Calculated properties

We ran SOGGA on Ce2O2S (space group P-3m1) and found that its density of states within about 0.2 eV of the Fermi energy is 2.038 states/eV per atom, its spin polarisation in the vicinity of the Fermi level is 77.90 % and its highest spin moment of any atom is 0.826 Bohr magnetons.
When BaMg2InGa (space group I4mm) is calculated with HSE06, the density of states within about 0.2 eV of the Fermi energy is 0.428 states/eV per atom.
We ran PBEsol+SOC on La2CrNiO6 (space group R-3) and found that its density of states within about 0.2 eV of the Fermi energy is 0.594 states/eV per atom, its highest spin moment of any atom is 2.071 Bohr magnetons and its largest single-atom μ_orb (magnitude) is 0.118 Bohr magnetons.
When Ca2Au3Si (space group R-3m) is calculated with r2SCAN, the density of states within about 0.2 eV of the Fermi energy is 0.353 states/eV per atom, the direction-averaged Drude plasma frequency is 5.651 eV, the ωp (basal plane) is 5.157 eV, the Drude ħω_p (c-axis component) is 6.528 eV, the direction-averaged ρλ is 14.07 10⁻¹⁶ Ω m² and the basal-plane ρλ is 15.71 10⁻¹⁶ Ω m².
We ran BLYP on In2Al2As3N (space group Amm2) and found that its density of states within about 0.2 eV of the Fermi energy is 0.139 states/eV per atom.
When CaIrN (space group P42/mmc) is calculated with r2SCAN+SOC, the density of states within about 0.2 eV of the Fermi energy is 0.343 states/eV per atom.
When α-titanium (space group P63/mmc) (+2.4% (10-10) biaxial strain, out-of-plane dimension fixed) is calculated with HISS, the density of states within about 0.2 eV of the Fermi energy is 0.563 states/eV per atom, the mean magnitude of the group velocity on the Fermi surface is 4.275 10⁵ m/s, the ΔE vs. the undeformed cell is 18.72 meV/atom and the average in-plane normal stress (+ tensile, − compressive) is 7.085 GPa.
When HfIr2Si2 (space group I4/mmm) is calculated with LDA, the density of states within about 0.2 eV of the Fermi energy is 0.314 states/eV per atom.